Calculated properties

Formula	Case	Functional	Remark	⁷¹Ga quadrupole coupling constant (C_Q) [MHz]	Asymmetry parameter of the nuclear quadrupole interaction
amorphous GaZnO_x (Ga/Zn = 5/1)	Ga atom (bonded to 4 O; 2.33 Å from the defect) at interstitial H (charge -1; as a hydroxyl; nearest metals Ga at 2.3 Å, Ga at 2.4 Å, Ga at 2.4 Å, Zn at 2.7 Å and Ga at 3.1 Å)	r²SCAN	such values missed their lab check; a learned potential made the glass; metals trap two of the electrons; includes a lasting rearrangement of the glass; the sign means little, as η is near 1	-37.3	0.98